Calculated properties

At the DFT-LDA level, ScAsO4 [P2/c] shows a m_e* of 0.87 m_e.
At the r²SCAN+D3(BJ) level, LaBrI2 [Cmcm] shows a m_e* of 2.01 m_e.